{"formula": "AuCu2Sn(001) surface", "sg": "Cmcm", "case": "8.8 Å film", "xc": "DFT (PBEsol)", "surface energy per unit area [J/m2]": 0.9}
{"formula": "ordered InTe0.25Se0.25S0.5", "sg": "P3m1", "case": "neutral interstitial Cu atom, under -1.5% of biaxial strain in the (0001) plane (on the ordered crystal's own axes), 32-atom cell, from the pure elements", "xc": "PET-OMAD-S+D3(BJ) (machine-learned potential)", "formation energy E_f [eV]": 1.0}
{"formula": "CoIr2(0001) surface", "sg": "P-3m1", "case": "12.7 Å film", "xc": "WC", "remark": "doubtful: it includes the strain energy of another functional's geometry", "surface energy per unit area [J/m2]": 2.2}
{"formula": "Sb2Th", "case": "(100) surface slab, about 9 Å thick, with P for the outermost Sb", "xc": "DFT (PBEsol)", "remark": "doubtful", "N(E) within ~0.2 eV of EF [states/eV per atom]": 0.664}